compound & symmetry & theory & V/N [Å3/atom] \\
\hline
Ag2BiAsSe4 & Imma, no. 74 & r2SCAN meta-GGA & 23.2 \\